Computed values

formula; symmetry; case; functional; result
TiMoSi2; Pmm2; -; WC; "electronic density of states near the Fermi level (within about 0.2 eV) 0.470 states/eV per atom; average vF 5.118 10⁵ m/s"
Al3Ge; P63/mmc; on the lattice of Ga3Ge; PBE; electronic density of states near the Fermi level (within about 0.2 eV) 0.492 states/eV per atom